First-principles data

When an In atom (bonded to 5 O; 1.98 Å from the defect) at an O vacancy (charge 0; the missing O was bonded to 1 In and 3 Zn; nearest metals Zn at 1.4 Å, Zn at 1.8 Å, In at 2.0 Å, Zn at 2.5 Å and Zn at 3.1 Å) in amorphous In-Zn oxide (In:Zn = 1:3) is calculated with r2SCAN (remark: not checked against measurements; a learned potential made the glass; the structure isn't a minimum in HSE06; with the core hole its sign may differ), the initial-state In 1s binding-energy shift (relative to its element's mean in the defect-free film) is 0.52 eV and the initial-state In 1s binding-energy shift (relative to the same atom without the defect) is 0.42 eV. When an In atom (bonded to 5 O; 3.18 Å from the defect) at an O vacancy holding one H (charge -1; as H on metal; the missing O was bonded to 1 In, 1 Ga and 1 Zn; nearest metals In at 1.8 Å, Zn at 1.9 Å, Ga at 2.1 Å, In at 2.7 Å and In at 3.5 Å) in amorphous InGaZnO₄ is calculated with r2SCAN (remark: not checked against measurements; a learned potential made the glass; it may ionize in a larger cell; metals trap two of the electrons, and in HSE06 such forms are almost never as stable as charge +1; without the cell's charged background, about 0.2 eV higher per unit of positive charge; with the core hole its sign may differ), the initial-state In 1s binding-energy shift (relative to its element's mean in the defect-free film) is 0.14 eV and the initial-state In 1s binding-energy shift (relative to the same atom without the defect) is -0.02 eV. When an In atom (with a share of the trapped electrons; neighbours O at 2.11, 2.16, 2.20 and 2.42 Å; nearest metal In at 2.92 Å; 1.77 Å from the defect) at an O vacancy (charge 0; the missing O was bonded to 3 In and 1 Zn; nearest metals In at 1.7 Å, In at 1.8 Å, In at 2.7 Å, Zn at 2.7 Å and In at 3.6 Å) in amorphous 5:1:3 indium-gallium-zinc oxide is calculated with r2SCAN (remark: not checked against measurements; a learned potential made the glass; with the core hole its sign may differ), the initial-state In 1s binding-energy shift (relative to its element's mean in the defect-free film) is 0.35 eV and the initial-state In 1s binding-energy shift (relative to the same atom without the defect) is 0.24 eV. We ran r2SCAN on an In atom (bonded to 6 O; to 5 O without the defect; 3.04 Å from the defect) at an O vacancy holding one H (charge -1; as H on metal; the missing O was bonded to 4 In; nearest metals In at 1.7 Å, In at 1.9 Å, In at 2.2 Å, In at 3.1 Å and In at 3.7 Å) in amorphous 10:1:1 indium-gallium-zinc oxide (remark: not checked against measurements; a learned potential made the glass; it may ionize in a larger cell; metals trap two of the electrons, and in HSE06 such forms are almost never as stable as charge +1; without the cell's charged background, about 0.2 eV higher per unit of positive charge; with the core hole its sign may differ) and found that its initial-state In 1s binding-energy shift (relative to its element's mean in the defect-free film) is 0.19 eV and its initial-state In 1s binding-energy shift (relative to the same atom without the defect) is -0.12 eV.